Computed values

| crystal | symmetry | method | m$_e$* [m₀] |
|---|---|---|---|
| Cd$_2$Co$_3$O$_8$ | P$\bar{1}$, no. 2 | r²SCAN+U | 5.50 |
| BaMn$_2$O$_3$ | Immm, no. 71 | r²SCAN+U | 0.46 |
| K2AgIrCl6 | R-3 | r²SCAN+rVV10 | 0.70 |
| La$_2$CuMnO$_6$ | C2/m, no. 12 | r²SCAN+U | 0.97 |
| SrHAsO$_4$·H$_2$O | Pbca, no. 61 | r²SCAN | 0.50 |
| GaPCl | R$\bar{3}$m, no. 166 | r²SCAN+rVV10 | 0.24 |
| CaPu$_2$Br$_6$ | C2/m, no. 12 | r²SCAN+rVV10 | 0.65 |
| Ca$_2$OsO$_6$ | P4$_2$/mnm, no. 136 | r²SCAN | 1.80 |
| Cr$_2$O$_2$ClF | Pmm2, no. 25 | r²SCAN+U+rVV10 | 2.10 |
| CsEuSiS$_4$ | P2$_1$2$_1$2$_1$, no. 19 | r²SCAN+rVV10 | 14.00 |
| Tl$_2$Co$_3$Br$_8$ | C2/m, no. 12 | r²SCAN+U+rVV10 | 41.00 |
| NiGa$_2$VO$_6$ | C2/c, no. 15 | r²SCAN+U | 6.30 |